Simulation summary

According to r2SCAN with HSE06 band edges, V_Y in YScO3 in Ibca, no. 73 (8d (0.25, 0.03, 0), at the defect's most favourable chemical potentials) (remark: further charges may be stable) has a formation energy (EF = Eg/2) of 2.13 eV.

According to hybrid DFT (HSE06), the (10-11) face of YNb3S6 in P6_3/mcm, no. 193 (half a layer of Nb termination above S, S, Nb, S and Y, from the bulk band edges) has a conduction band minimum below the vacuum level of 3.55 eV.

According to r2SCAN+rVV10, the interchange of one P atom and one Se atom in Mg2P2Se6 in R-3, no. 148 (charge: 0) has a total energy change on exchanging the positions of two nearby atoms of 3.57 eV.

According to DFT (r2SCAN), the (001) face of Mg2Rh in I4/mmm, no. 139 (Mg termination above Rh) has a mean in-plane tensile surface stress of 1.3 N/m.

According to r2SCAN+U, a random mixed crystal of GdV0.25Ga0.75O3 in Pnma, no. 62 has an enthalpy of mixing of 1.5 meV atom⁻¹, a symmetric Margules parameter W of 0.039 eV per shared site, a net spin magnetization of 1.30 Bohr magnetons per atom, a calculated density of 7.94 g/cm^3 and a volume expansion relative to Vegard's rule of 0.0 %.

At the DFT (r2SCAN) level, neutral V_Te in Te2O5 in P2_1, no. 4 (2a site (0.14, 0, 0.38), Te-rich conditions) shows a defect formation enthalpy ΔHf of 6.61 eV.

According to DFT (r2SCAN), neutral V_Si in Pt2Si3 in P6_3/mmc, no. 194 (4f position, fractional coordinates 1/3, 2/3, 0.56, silicon-rich environment) has a formation energy before relaxation of 1.16 eV and a change in net magnetic moment of 0.0 μB.

At the hybrid DFT (HSE06) level, the N_O–Mg_Zn complex in InGaZnO4 in P2/m, no. 10 (atomically ordered alloy) (remark: Mg_Zn–N_O(+5) has rearranged away from the named sites; Mg_Zn–N_O(+5) may not be converged; Mg_Zn–N_O(+4) has rearranged away from the named sites; Mg_Zn–N_O(+4) may not be converged) shows a trap level Et − Ev (5+/4+) of 0.31 eV and a trap depth Ec − Et (5+/4+) of 2.67 eV.

According to DFT (r2SCAN), the (011) face of CaCu5Al7 in Imm2, no. 44 (CaCu2 termination above Al and, on the other side, CuAl termination above 2 Al) has an avg. surface energy γs of 1.39 J m⁻² and a mean tensile surface stress averaged over in-plane directions of 1.3 N/m.

According to DFT (r2SCAN), a neutral Sc vacancy in ScPd2Ga in Fm-3m (Sc-rich) has a formation energy before relaxation of 3.18 eV and a change in net magnetic moment of 0.0 μB.

According to DFT (r2SCAN), the Y_Zr–Ca_Zr complex in monoclinic ZrO2 (remark: the host may rearrange around Ca_Zr–Y_Zr(-1)) has a metastable trap level Et − Ev (1-/2-) of 1.22 eV.

According to r2SCAN+rVV10, PbO in Cmcm, no. 63 has an energy cost of exfoliation per unit area (ΔE_exf) of 18.5 meV Å⁻², a per-atom exfoliation energy of 56 meV atom⁻¹ and an exfoliation energy from a more stable stacking of 22.9 meV Å⁻².

According to DFT (r2SCAN), the (100) surface of HfTaFe4 in F-43m (ending in 2 Fe over Ta) has a work function Φ of 4.06 eV.

At the r2SCAN with HSE06 band edges level, Zn on Al's site in CuZn2AlS4 in I-42m (in the growth that favours it most) (remark: further charges may be stable) shows a formation energy E_f of the defect with charge 0 for a Fermi level at the top of the valence band of 0.83 eV and a formation energy E_f of the defect with charge -1 for a Fermi level at the top of the valence band of 1.38 eV.

According to r2SCAN+rVV10, the (110) surface of AgHg2GaSe4 in I-42m (ending in half a plane of Hg over Se) has a γ_surf of 0.44 J m⁻².

At the hybrid DFT (HSE06) level, the (210) face of pyrite-type ZnO2 (half a layer of O termination above half a layer of Zn, half a layer of O and O, from the bulk band edges) shows an ionization energy of 6.67 eV.

According to hybrid DFT (HSE06), the (112) surface of scheelite SrWO4 in I41/a (ending in O over O, from the bulk band edges) has an ionization energy of 8.47 eV.

According to r2SCAN with HSE06 band edges, Na vacancy in KNa2YSi6O15 in Imma (remark: further charges may be stable) has a 300 K emission peak width (FWHM) for capture of a CBM electron by the 0 charge state of 0.87 eV.

At the hybrid DFT (HSE06) level, O_Bi in BaMgBiF in P4/nmm, no. 129 shows a trap level Et − Ev (1+/0) of 1.34 eV and a trap depth Ec − Et (1+/0) of 0.16 eV.

According to r2SCAN+rVV10, CaAu2GeSe4 in I222 has an energy cost of exfoliation per unit area (ΔE_exf) of 23.6 meV Å⁻², a per-atom exfoliation energy of 138 meV atom⁻¹, an IE (monolayer) of 6.14 eV and an electron affinity of the monolayer of 3.74 eV.

According to DFT (r2SCAN), the (100) surface of B2 MnZn in Pm-3m (ending in Mn over Zn) has a work function Φ of 4.06 eV.

At the r2SCAN+U level, the (001) surface of SrMo2O2(P2O7)2 in P21/c (ending in O over O, P and O) shows an offset of the empty surface band minimum below the bulk CBM of 0.38 eV and a mean in-plane tensile surface stress of 0.0 N/m.

According to hybrid DFT (HSE06), the (010) face of Cu2CdSnSeS3 in Cm, no. 8 (half a layer of CuS termination above CuS, from the bulk band edges) has an ionization energy of 6.09 eV.

At the r2SCAN+rVV10 level, the (010) face of ordered SnTe0.2Se0.8 in C2/m, no. 12 (Sn5TeSe4 termination above Sn5TeSe4) shows a mean in-plane tensile surface stress of 0.5 N/m.